Sr6Ti4IrNbV12O48 (P-1) was studied in r²SCAN, where its total magnetic moment per atom equals 0.00 μB per atom.
Within r²SCAN, ordered GaSb0.125As0.875 (P-42m) is found to have a total magnetic moment per atom of 0.00 μB per atom.
Ni11Mn2O13 (P-1) was studied in r²SCAN+U, where its total magnetic moment per atom equals 0.00 μB per atom.
Within r²SCAN, Hf3TaPb2B6 (P3m1) is found to have a total magnetic moment per atom of 0.00 μB per atom.
Within r²SCAN+rVV10, Ba3PbO (Imma) is found to have a total magnetic moment per atom of 0.00 μB per atom.
CdSb2O4 (P42/mbc) was studied in r²SCAN, where its total magnetic moment per atom equals 0.00 μB per atom.
Within GGA-PBEsol, ScRu3Be2Al6 (P6/mmm) is found to have a total magnetic moment per atom of 0.00 μB per atom.
Mg15Ti16OsO48 (R3) was studied in r²SCAN, where its total magnetic moment per atom equals 0.00 μB per atom.
Within r²SCAN+rVV10, GaTi2VO8 (Pc) is found to have a total magnetic moment per atom of 0.00 μB per atom.
Within r²SCAN, ScHf4C5 (I4/m) is found to have a total magnetic moment per atom of 0.00 μB per atom.
Fe2Co2Al7 (C2/m) was studied in r²SCAN, where its total magnetic moment per atom equals 0.46 μB per atom.
Within r²SCAN, NiThO (P4/mmm) is found to have a total magnetic moment per atom of 0.00 μB per atom.
Within r²SCAN+rVV10, Sm(HSeO3)(SeO3)·2H2O (P212121) (remark: 4f moments left out) is found to have a total magnetic moment per atom of 0.00 μB per atom.
Within r²SCAN+rVV10, TlScO2 (R-3m) is found to have a total magnetic moment per atom of 0.00 μB per atom.
Within r²SCAN+rVV10, NiPtTe4 (P2/m) is found to have a total magnetic moment per atom of 0.00 μB per atom.
Dy2CF2 (P4/nmm) was studied in r²SCAN+rVV10 (remark: 4f moments left out), where its total magnetic moment per atom equals 0.00 μB per atom.
Within r²SCAN, Ag2WO4 (Pnnm) is found to have a total magnetic moment per atom of 0.00 μB per atom.
Within r²SCAN, Zr2TaC3 (Immm) is found to have a total magnetic moment per atom of 0.00 μB per atom.
Within HSE06, Bi2Si4O11 (P42/m) is found to have a total magnetic moment per atom of 0.00 μB per atom.
Hg2Ti3O8 (C2/c) was studied in r²SCAN, where its total magnetic moment per atom equals 0.00 μB per atom.
Within r²SCAN, xifengite (Fe5Si3) is found to have a total magnetic moment per atom of 0.00 μB per atom. In experiments on it, the saturation moment per atom is 0.606 μB (D8_8 (Mn5Si3 type), 0 K).
Co2SbTe (P-6m2) was studied in r²SCAN+rVV10, where its total magnetic moment per atom equals 0.67 μB per atom.
CuZn3AlSe2S3 (C222) was studied in HSE06, where its total magnetic moment per atom equals 0.00 μB per atom.
TlSbF6 (R-3) was studied in r²SCAN+rVV10, where its total magnetic moment per atom equals 0.00 μB per atom.